Simulation summary

compound	space group	case	theory	remark	result
CSi	P6_3mc	substitutional Tl on the Si site at the (6,2) double Shockley stacking fault on the (0001) plane, 4H structure, stacking in Zhdanov notation toward the Si-polar face, net charge -1, ΔE = E(site) − E(bulk h site on the polar fault's lower-energy side)	HSE06 on r2SCAN geometries (VASP)	not checked against measurements; uncertain by about 0.01 eV from the potential step across the fault	E_site (cubic stacking, 0.9 Å from the fault midplane toward the anion face) 0.208 eV; E_seg (cubic stacking, 1.6 Å from the fault midplane toward the cation face) 0.139 eV; E_seg (cubic stacking, 4.1 Å from the fault midplane toward the cation face) 0.069 eV
the gas-phase dissociative ionization e⁻ + Zr(SH)3 → Zr(SH)2⁺ + SH + 2 e⁻	-	-	CCSD(T)//ωB97X-D3(BJ)	not checked against measurements	thermochemical threshold E_th(0 K) 10.86 eV
gas-phase reaction [La(NHMe)3]2 → 2 La(NHMe)3	-	-	a collision-limit estimate on CCSD(T)//PBE0-D3(BJ)	not checked against measurements	log10 of an upper bound on the high-pressure rate constant in s⁻¹ at 200 °C -5.3; log10 of an upper bound on the high-pressure rate constant in s⁻¹ at 300 °C -1.2; log10 of an upper bound on the high-pressure rate constant in s⁻¹ at 400 °C 1.7
hexagonal GaN	-	Sb dopant on a N site (Sb_N), charge +2, spin 1, about C1 symmetry, nucleus: Ga with 3 N at 1.89 to 1.92 Å and 1 Sb at 2.47 Å, 2.47 Å from the atom with the most spin	r2SCAN on HSE06 geometries	the ground state is unsure	e²qQ/h for ⁶⁹Ga 41.6 MHz; atomic spin population (Voronoi partitioning) 0.059 electrons
aqueous cleavage of the Zn-O bond of Zn(OH)(H2O)2-OIn(OH)2(H2O) (a cluster model of an oxide of In, Ga, Zn or Sn, such as IGZO or ITO) by acid hydrolysis with H3O⁺	-	explicit solvation by 3 extra waters, 1 molar etchant, hydrolytic mechanism	r2SCAN-D4/SMD//B3LYP-D4	this method missed its lab check; the change with temperature is unreliable; the metal has fewer neighbors than in many solids, so may react far more easily than its film; the metal may hold too few waters; ωB97M-V's barriers on metals are below measured ones; forms with a further bridge, which can be much lower, were left out	log10 of the reaction rate per bond in 1/s from the Eyring equation at 80 °C with 1 M etchant 8.5; log10 of the reaction rate per bond in 1/s from the Eyring equation at 160 °C with 1 M etchant 9.1
a-In-Ga-Zn-O (In:Ga:Zn = 3:2:1) containing an O_i defect	-	at a site where it rests at charge 0 as a peroxide ion, with O bonded to In at 2.13 Å, and O bonded to In at 2.26 Å, In at 2.36 Å, In at 2.37 Å	DD-PBE0	a learned potential made the glass; not checked against measurements, and a related check on crystals missed; a single hole may be bound too weakly; one site in one model	trap depth E_c − E_t (0/-1) 0.17 eV; trap depth E_c − E_t (-1/-2) 1.78 eV; trap level E_t − E_v (0/-1) 3.09 eV; trap level E_t − E_v (-1/-2) 1.49 eV
single Al atom on freestanding GaSe monolayer with one Se vacancy in the top Se layer	-	-	r2SCAN+rVV10	not checked against measurements; may not be converged; a trap on the path costs more to leave; from below, a trap on the path costs more to leave	penetration barrier from above, relative to the landing site 1.78 eV; E_b(bottom→top) through the sheet, referenced to the landing site 1.35 eV
EtSH adsorbed on a free monolayer of h-BN	-	adsorbed as the whole molecule, 0.74 per square nanometre	r2SCAN+rVV10	-	energy cost of deforming the surface to its adsorbed geometry 0.00 eV; E(adsorbate in adsorbed geometry) − E(relaxed free adsorbate) 0.00 eV; interaction energy of the deformed adsorbate and surface -0.31 eV; nonlocal dispersion component of E_ads -0.19 eV
a-Ta2O5 with an OH site density of 4.7 sites/nm²	-	reaction [C2H5O]* + MoCl5 → Cl* + [C2H5O]MoCl4 at a full inhibitor layer of ethanol (bound by EtOH + OH* → C2H5O* + H2O; 4.7 per nm²), less one molecule per cell,, 1.27 nm² supercell	HSE06-D3(BJ)//r2SCAN+rVV10	not checked against measurements; from a constrained structure, not a true saddle; one patch of a glass that a learned potential made; the slab has a lower form; the top may be a constrained point on the way into the layer	apparent activation energy relative to the separated reactants -0.54 eV
bare a-InGaZnO4 surface	-	F atom (bonded to Ga of the surface; F-surface Ga 1.75 Å) of reacted NF3 (split into NO (with O from the slab, on O), F (on In and Zn) and 2 × F (on Ga)), at a coverage of 0.86/nm²	r2SCAN ΔSCF on r2SCAN+rVV10 geometries	its lab check passed, but had no case like this; one small patch, and a learned potential made the glass; other products may be lower	F 1s XPS peak position on a binding-energy scale zeroed at the adsorbate-free surface's vacuum level and calibrated with one measured line 689.97 eV
gas-phase electron-impact dissociative ionization e + POF3 → POF2⁺ + F + 2e	-	-	ωB97M-V//ωB97X-D3(BJ)	not checked against measurements	thermochemical threshold E_th(0 K) 16.04 eV
substitutional Sn at the Mo site 2.4 Å below the Si-terminated Mo3Si(110) surface	-	-	r2SCAN+rVV10 on rescaled rev-vdW-DF2 geometries	the same calculation in rev-vdW-DF2 missed its lab check on pure metals; metastable, as a structure with a displaced host atom lies lower	E_f(Sn_Mo) with μ_Sn from solid α-Sn and μ_Mo from solid Mo 2.92 eV; seg. energy (ref. like site at depth 4.1 Å, negative favors this site) -0.03 eV
gaseous Ni(CNMe)	-	name: (methyl isocyanide)nickel	CCSD(T)//ωB97X-D3(BJ)	not checked against measurements; a large triples correction	IP_vert 6.53 eV; adiabatic ionization energy (AIE) 6.38 eV
amorphous Si3N4 surface with 4.3 NH2 and 4.3 NH groups per nm²	-	I atom (bonded to Si of the surface; accepting an H bond from N) of reacted HfI4 (split into HfI3 (on N) and I (on Si)), at a coverage of 0.86/nm²	r2SCAN ΔSCF on r2SCAN+rVV10 geometries	not checked against measurements; one small patch, and a learned potential made the glass; the surface is metastable, as it has a lower form; other products may be lower	I 3d5/2 BE shift (reference: I attached to Hf in HfI4 vapor) -2.70 eV; initial-state contribution to the I 3d5/2 core-level shift relative to I bonded to Hf in gas-phase HfI4 -1.78 eV; electronic relaxation part of the iodine 3d5/2 XPS shift, referenced to I attached to Hf in HfI4 vapour -0.92 eV
Mo on Hf's site in free-standing monolayer 1T-HfSe2	-	-	HSE06	depends on the cell's size; not checked against measurements	formation energy when neutral (from bcc Mo and hcp Hf) 3.78 eV
Pb-doped tetragonal (P42/nmc) ZrO2 with Pb on 3.12% of cation sites and compensating vacancies on 1.56% of O sites	-	fully relaxed Zr31PbO63 supercell, one special quasi-random structure	HSE06	not checked against measurements; the tetragonal cell is distorted, and is tetragonal only on average	pseudocubic lattice parameter, shortest axis 5.096 angstrom; intermediate-length cell edge in the pseudocubic setting 5.103 angstrom; long-axis lattice parameter of the pseudocubic cell 5.240 angstrom
(CH3)3CNH2 on Si-terminated hexagonal MoSi2(10-11)	-	-	rev-vdW-DF2	-	ΔZPE_ads 0.07 eV; adsorbate net charge from Bader charge analysis -0.04 e; ΔΦ_ads at an area of 1.07 nm² per adsorbate -1.17 eV; highest harmonic vibrational frequency of the adsorbate 3269 cm^-1
Si	Fd-3m	decohesion between adjacent (111) planes, fracture between atomic planes initially 2.36 Å apart, faces reconstructed with lateral cell size 3.85 × 6.66 Å	PBEsol on rescaled r2SCAN geometries	not checked against measurements	Griffith work of fracture after relaxation (both fracture surfaces together, lowest-energy structure identified by r2SCAN) 2.76 J m-2
P(OEt)3 adsorbed on α-cristobalite SiO2(101) with 4.9 single silanols per nm²	-	coverage 0.61 per nm², intact	ωB97M-V//r2SCAN+rVV10	the same calculation in r2SCAN+rVV10 missed its lab check	adsorption energy, defined as E(adsorbate/surface) − E(surface) − E(free adsorbate) -1.04 eV
gaseous Zr(NEtMe)3⁺	-	singlet, rearranged, cation of: tris(ethylmethylamido)zirconium	ωB97X-D3(BJ)	-	Zr Hirshfeld charge 0.68 e
gaseous CCl	-	name: chloromethylidyne radical	ωB97M-V//ωB97X-D3(BJ)	-	adiabatic ionization energy (AIE) 8.79 eV; adiabatic electron affinity 1.16 eV
AlMe2Cl adsorbed on bare Si0.5Ge0.5(100), with buckled dimers (p(2×2))	-	adsorbed as the whole molecule, 0.82 per square nanometre	RPBE-D3//r2SCAN+rVV10	the same calculation in r2SCAN+rVV10 missed its lab check; one random arrangement of the alloy; at best metastable, as a reacted form is lower in r2SCAN+rVV10	adsorption energy relative to half a free dimethylaluminium chloride molecule, [AlMe2Cl]2 -0.89 eV
zinc-blende AlP	F-43m	Cr interstitial (Cr_i)	r²SCAN	a lower state may be missing	unpaired-electron count n_unp at a net charge of +2 4; unpaired-electron count n_unp at a net charge of +1 5; on-site magnetic moment of Cr in the +2 charge state, integrated over the PAW sphere 3.10 μ_B; on-site magnetic moment of Cr in the +1 charge state, integrated over the PAW sphere 3.38 μ_B
the product complex of the gas-phase protolysis Rh(CH2CHCH2)3 + HCOOH → Rh(CH2CHCH2)2(HCOO) + CH3CHCH2	-	singlet	ωB97M-V//ωB97X-D3(BJ)	not checked against measurements	ΔH_298 with respect to the isolated reactants -59.4 kJ mol⁻¹